Task: estimate the SCAN result for iridium palladium nickel silicide (IrPdNi2Si4) (space group Pm) (-2% (010) biaxial strain).
Answer: calculated bandgap 0.00 eV

Task: estimate the Stillinger-Weber (force field) result for Hg3Se2Te (space group P3m1).
Answer: volume per atom 29.9 Å3/atom

Q: What does DFT-PBEsol give for Fe3N (space group P6322) (+2% biaxial strain in the (11-20) plane, other dimensions held) (remark: doubtful)?
A: The strain energy per atom is 11.78 meV/atom.

Task: estimate the vdW-DF-C09 result for ordered Ge0.5Si2.5N4 (space group Pm) (remark: doubtful: it includes the strain energy of another functional's geometry).
Answer: enthalpy of formation -1.17 eV/atom

Q: What does SevenNet-l3i5 (machine-learned potential) give for Ba3Ti2SnO9 (space group Amm2)?
A: The enthalpy of formation is -2.78 eV/atom.

Q: What does AM05 give for half-Heusler MgPtSb (space group F-43m) (remark: without LO-TO splitting)?
A: The top zone-centre optical mode is 242 cm^-1.

Q: What does DFT-PBEsol give for ordered ZnS0.5Se0.5 (space group R3m) (+0.8% [0001] uniaxial strain) (remark: without LO-TO splitting)?
A: The top zone-centre optical mode is 297 cm^-1.

Q: What does PET-OMat-S (machine-learned potential) give for ordered Sn0.5Ge0.5Se2 (space group P2_1/c)?
A: The volume per atom is 27.7 Å3/atom.

Q: What does rSCAN give for Ge2SbGaTe5 (space group P3m1) (+1.6% biaxial strain in the (0001) plane) (remark: doubtful)?
A: The mean density of states in a window of roughly ±0.2 eV centred on EF is 0.190 states/eV per atom.

Q: What does HSE03 give for Cd4Mg2S5Te (space group P3m1)?
A: The calculated direct band gap is 1.034 eV.

Q: What does DFT-PBEsol give for AlBaHSi (space group P3m1) (+3% (10-10) biaxial strain)?
A: The cell parameter along the c axis is 5.237 Å, the calculated density is 3.764 g cm⁻³, the average nearest-neighbor distance ⟨dNN⟩ is 2.150 Å, the shortest H–neighbor distance in the first coordination shell is 1.759 Å, the d_max from H to its first coordination shell is 1.759 Å and the strain component in the direction normal to (10-10) is -1.536 %.

Task: estimate the optB88-vdW result for a sheet of InSbSeTe2.
Answer: enthalpy of formation -0.19 eV/atom